Computed values

SrCa3Hg2Sn2 (P-4m2), neutral Ca-on-Hg antisite, 32-atom cell | PBE | calculated electronic gap between occupied and empty levels: 0.000 eV
Pt2Ti2GeSi (R3m, rhombohedral), neutral point defect V_Ge, cell size N_atoms = 24 | rev-vdW-DF2 | calculated electronic gap between occupied and empty levels: 0.000 eV
In2SrAs2 (P63/mmc, hexagonal) | PBEsol+D3 | calculated electronic gap between occupied and empty levels: 0.022 eV
Hf3S5Te, point defect Bi_Te in a sheet, 1 of 4 replaced | PBE | calculated electronic gap between occupied and empty levels: 0.000 eV
LaOH (P4/nmm, tetragonal), point defect Cl_O, 1 of 8 replaced | LDA | calculated electronic gap between occupied and empty levels: 0.000 eV
Ga5As4Bi (Cm, monoclinic), point defect P_As (site 2 of 2), 1 of 12 replaced | r2SCAN | calculated electronic gap between occupied and empty levels: 0.000 eV
Mo2S3Se (P3m1, trigonal), neutral point defect V_Se, cell size N_atoms = 24 | LDA | calculated electronic gap between occupied and empty levels: 0.185 eV
CaMg5Te6 (Cm), Ga substituting for Mg (site 5 of 5), 20% Ga | PBE | calculated electronic gap between occupied and empty levels: 0.000 eV
Ag2Nb4O11 (R3c), N substituting for O (site 5 of 5), 1 in 22 | B3LYP | calculated electronic gap between occupied and empty levels: 1.929 eV | net spin magnetic moment per cell: 1 μB | largest local spin magnetic moment μ_spin: 0.349 μB
galena (PbS) (Fm-3m) | LDA | calculated electronic gap between occupied and empty levels: 0.000 eV
Pb3Cd2Te5 (C2/m), In substituting for Cd, 25% In | optB88-vdW | calculated electronic gap between occupied and empty levels: 0.000 eV
HgCdS2 (Cm, monoclinic), point defect Cl_S (site 1 of 6), with 8.33% chlorine | LDA | calculated electronic gap between occupied and empty levels: 0.000 eV | calculated largest energy gap near the Fermi level: 0.226 eV
Ge2Si3 (R3m, rhombohedral), point defect As_Si (site 5 of 6), 1 of 24 replaced | PBE | calculated electronic gap between occupied and empty levels: 0.000 eV
Zr3Ni3Sb4 (I-43d), neutral Ni vacancy, 40-atom cell | PBEsol | calculated electronic gap between occupied and empty levels: 0.172 eV
SnPb2Se3 (P2/m, monoclinic), neutral point defect V_Se (site 4 of 4), cell size N_atoms = 24 | HSEsol | calculated electronic gap between occupied and empty levels: 0.000 eV
SiGe (P3m1, trigonal), neutral point defect V_Si (site 1 of 6), cell size N_atoms = 48 | LDA | calculated electronic gap between occupied and empty levels: 0.000 eV
GaF3 (R-3c), neutral F interstitial, 32-atom cell | PBEsol | calculated electronic gap between occupied and empty levels: 1.652 eV
GaAlIn2Sb4 (R3m, rhombohedral), point defect Si_In (site 1 of 2), 1 of 8 replaced | LDA | calculated electronic gap between occupied and empty levels: 0.000 eV
B20 cobalt monosilicide (P213, cubic), point defect Zn_Co, 1 of 16 replaced | PBE (remark: doubtful: the moment doesn't fit the electron count, so bands are partly filled on this k-mesh) | calculated electronic gap between occupied and empty levels: 0.000 eV
Ge3N4 (germanium nitride) (I-43d, cubic), neutral point defect V_Ge, cell size N_atoms = 28 | HSE06 | calculated electronic gap between occupied and empty levels: 1.550 eV | net spin magnetic moment per cell: 4 μB | largest local spin magnetic moment μ_spin: 0.576 μB
Pb2MoWO8 (I-4), neutral H interstitial, 24-atom cell | HSE06@PBE | calculated electronic gap between occupied and empty levels: 1.882 eV | net spin magnetic moment per cell: 1 μB | largest local spin magnetic moment μ_spin: 0.740 μB
In2Cu2SSe3 (C2, monoclinic), point defect As_Se (site 2 of 2), with 16.7% arsenic | PBE | calculated electronic gap between occupied and empty levels: 0.000 eV
cubic lithium bismuthide, point defect Pb_Li (next to 4 Bi and 4 Li), 1 of 24 replaced | HSEsol | calculated electronic gap between occupied and empty levels: 0.000 eV
Ge2BiSbTe5 (Cm, monoclinic), point defect Si_Sb, 1 of 4 replaced | LDA | calculated electronic gap between occupied and empty levels: 0.000 eV